[r2SCAN+rVV10] PdGa2I4Br2Cl2 [C2/m, monoclinic]: Pd 4d PDOS per atom integrated over occupied states = 9.1, normalized first moment of the occupied Pd 4d projected density of states about the VBM = -1.68 eV, Ga 4s PDOS per atom integrated over occupied states = 1.0, normalized first moment of the occupied Ga 4s projected density of states about the VBM = -7.37 eV, Ga 4p PDOS per atom integrated over occupied states = 1.6, I 5p PDOS per atom integrated over occupied states = 5.0
[r2SCAN meta-GGA] CuAu3Zn8 [Fmmm, orthorhombic]: partial DOS of Cu 3d states at EF per eV and Cu atom = 0.064, partial DOS of Au 5d states at EF per eV and Au atom = 0.052, partial DOS of Zn 3d states at EF per eV and Zn atom = 0.006
[GW (G0W0@r2SCAN)] Rb3Au3Sb2 [R-3m, rhombohedral]: theoretical direct band gap = 2.02 eV, Z_VBM = 0.76, Z(CBM) = 0.79, theoretical Eg^SOC = 1.77 eV, theoretical spin-orbit-corrected direct band-gap energy = 1.97 eV
[r2SCAN meta-GGA] La2Pd3As [Fmmm, orthorhombic]: average QTAIM atomic volume of La = 21.6 Å³, average QTAIM atomic volume of Pd = 23.0 Å³, average QTAIM atomic volume of As = 23.4 Å³
[r2SCAN meta-GGA] Bi2PaMoO8 [Cmmm, orthorhombic]: volume per atom = 15.2 A^3/atom
[r2SCAN+rVV10] C32H34Cl4O6W2 [P-1, triclinic]: electron effective mass = 23.00 mₑ
[r2SCAN meta-GGA] Nb2Ru [P-3m1, trigonal]: average Nb Bader charge = 0.67 e, average Ru Bader charge = -1.33 e
[r2SCAN+U] Mg2MnSbO6 [P21/m]: bulk-to-shear modulus ratio = 2.06, compressional wave velocity = 7.33 km/s, transverse speed of sound = 3.98 km/s, average sound speed v_avg = 4.44 km/s, Debye temp. = 605 K, glass limit of κ_lat = 1.8 W/mK